DFT results

At the r²SCAN+U level, rhombohedral AgUF<sub>6</sub> (R-3) shows a shortest U–F bond length of 2.09 Å and a shortest Ag–F bond length of 2.42 Å.
According to r²SCAN, tetragonal Ba<sub>4</sub>YZn<sub>5</sub> (P4/mmm) has a shortest Zn–Zn distance of 2.79 Å, a shortest Y–Zn bond length of 3.11 Å and a shortest Ba–Zn bond length of 3.47 Å.
According to r²SCAN, Hf2AgC (Cmcm) has a shortest Hf–C bond length of 2.24 Å and a shortest Ag–Ag distance of 2.75 Å.
According to r²SCAN, cubic MoZn<sub>2</sub> (Fd-3m) has a shortest Zn–Zn distance of 2.44 Å and a shortest Mo–Zn bond length of 2.86 Å.
According to r²SCAN, monoclinic SrAsP<sub>2</sub> (C2/m) has a shortest P–P distance of 2.23 Å, a shortest As–P bond length of 2.33 Å and a shortest Sr–P bond length of 3.06 Å.
According to r²SCAN+U, monoclinic PaPu<sub>2</sub>F<sub>12</sub> (C2/m) has a shortest Pa–F bond length of 2.21 Å and a shortest Pu–F bond length of 2.24 Å.
According to r²SCAN+rVV10, trigonal KSrPmCl<sub>6</sub> (P-31c) has a shortest Pm–Cl bond length of 2.72 Å, a shortest Sr–Cl bond length of 2.88 Å and a shortest K–Cl bond length of 3.11 Å.
According to r²SCAN, Y2CoGa8 (P4/mmm) has a shortest Co–Ga bond length of 2.46 Å, a shortest Ga–Ga distance of 2.54 Å and a shortest Y–Ga bond length of 2.97 Å.
According to r²SCAN+rVV10, rhombohedral K<sub>3</sub>Ag<sub>3</sub>CdBr<sub>8</sub> (R-3m) has a shortest Cd–Br bond length of 2.81 Å, a shortest Ag–Br bond length of 2.89 Å and a shortest K–Br bond length of 3.21 Å.
According to r²SCAN, orthorhombic CsTm<sub>2</sub>Cu<sub>3</sub>Se<sub>5</sub> (Cmcm) has a shortest Cu–Se bond length of 2.36 Å, a shortest Tm–Se bond length of 2.79 Å and a shortest Cs–Se bond length of 3.49 Å.
At the r²SCAN level, hexagonal CaCr<sub>2</sub>Al<sub>9</sub> (P6/mmm) shows a shortest Cr–Al bond length of 2.54 Å and a shortest Ca–Ca distance of 2.99 Å.
According to r²SCAN, Sr4IrAu (P4/mmm) has a shortest Sr–Ir bond length of 3.15 Å and a shortest Sr–Au bond length of 3.27 Å.
At the r²SCAN level, monoclinic Y<sub>8</sub>RhPd<sub>2</sub> (C2/m) shows a shortest Y–Pd bond length of 2.79 Å and a shortest Y–Rh bond length of 2.91 Å.
According to r²SCAN+rVV10, monoclinic C<sub>14</sub>H<sub>10</sub>BrN<sub>3</sub> (Cc) has a shortest H–N bond length of 1.02 Å, a shortest C–H bond length of 1.08 Å, a shortest C–N bond length of 1.16 Å, a shortest C–C distance of 1.37 Å and a shortest C–Br bond length of 1.91 Å.
According to r²SCAN+rVV10, monoclinic Tl<sub>2</sub>MnNp<sub>2</sub>S<sub>6</sub> (C2/m) has a shortest Mn–S bond length of 2.60 Å, a shortest Np–S bond length of 2.69 Å and a shortest Tl–S bond length of 3.19 Å.
At the r²SCAN level, monoclinic EuYGe<sub>2</sub>O<sub>7</sub> (C2) shows a shortest Ge–O bond length of 1.75 Å, a shortest Y–O bond length of 2.24 Å and a shortest Eu–O bond length of 2.30 Å.
At the r²SCAN level, MoGa2 (Cmcm) shows a shortest Ga–Ga distance of 2.56 Å and a shortest Mo–Ga bond length of 2.61 Å.
According to r²SCAN+rVV10, AgInCl5 (C2/c, No. 15) has a shortest Ag–Cl bond length of 2.46 Å and a shortest In–Cl bond length of 2.50 Å.
According to r²SCAN+rVV10, MnInSn2Se5 (Cmc21) has a shortest In–Se bond length of 2.56 Å, a shortest Mn–Se bond length of 2.57 Å and a shortest Sn–Se bond length of 2.72 Å.
At the r²SCAN level, tetragonal Ti<sub>4</sub>WIr<sub>5</sub> (P4/mmm) shows a shortest Ti–Ir bond length of 2.69 Å and a shortest W–Ir bond length of 2.76 Å.
At the r²SCAN+rVV10 level, C11H17NO9Zn (P1) shows a shortest H–O bond length of 0.97 Å, a shortest N–H bond length of 1.02 Å, a shortest H–C bond length of 1.08 Å, a shortest C–O bond length of 1.25 Å, a shortest C–C distance of 1.38 Å and a shortest Zn–O bond length of 2.02 Å.
According to r²SCAN, Sc3RuAl2 (P4/mmm) has a shortest Sc–Ru bond length of 2.77 Å and a shortest Sc–Al bond length of 2.92 Å.
At the r²SCAN level, Y2Pt2Si3 (Cmcm) shows a shortest Si–Si distance of 2.33 Å, a shortest Pt–Si bond length of 2.44 Å and a shortest Y–Si bond length of 2.91 Å.
According to r²SCAN, CuGa2Se4 (P-42m) has a shortest Cu–Se bond length of 2.40 Å and a shortest Ga–Se bond length of 2.42 Å.
According to r²SCAN, orthorhombic CaAgO<sub>2</sub> (Cmmm) has a shortest Ag–O bond length of 2.12 Å and a shortest Ca–O bond length of 2.37 Å.
According to r²SCAN+rVV10, monoclinic C<sub>10</sub>H<sub>16</sub>ClNO (P2<sub>1</sub>) has a shortest H–O bond length of 0.98 Å, a shortest H–N bond length of 1.04 Å, a shortest C–H bond length of 1.08 Å, a shortest C–C distance of 1.39 Å and a shortest H–Cl bond length of 2.13 Å.
According to r²SCAN, tetragonal Ca<sub>2</sub>PdIn (P4/mmm) has a shortest Ca–Pd bond length of 3.06 Å and a shortest Ca–In bond length of 3.32 Å.
At the r²SCAN level, tetragonal RhPt<sub>9</sub>Sn<sub>2</sub> (P4/mmm) shows a shortest Pt–Pt distance of 2.78 Å, a shortest Rh–Pt bond length of 2.78 Å and a shortest Pt–Sn bond length of 2.82 Å.
At the r²SCAN+rVV10 level, tetragonal RbKLi<sub>2</sub>Te<sub>2</sub> (P4mm) shows a shortest Li–Te bond length of 2.86 Å, a shortest K–Li bond length of 3.54 Å and a shortest Rb–Li bond length of 3.60 Å.
At the r²SCAN level, tetragonal Ba<sub>5</sub>Gd<sub>8</sub>Zn<sub>4</sub>O<sub>21</sub> (I4/m) shows a shortest Zn–O bond length of 1.98 Å, a shortest Gd–O bond length of 2.32 Å and a shortest Ba–O bond length of 2.66 Å.
At the r²SCAN level, orthorhombic Ba<sub>2</sub>FeNi<sub>2</sub>N<sub>2</sub> (Cmce) shows a shortest Ni–N bond length of 1.79 Å, a shortest Fe–N bond length of 1.87 Å and a shortest Ba–N bond length of 2.87 Å.
According to r²SCAN, monoclinic PbBi<sub>2</sub>F<sub>8</sub> (C2/m) has a shortest Bi–F bond length of 2.32 Å and a shortest Pb–F bond length of 2.57 Å.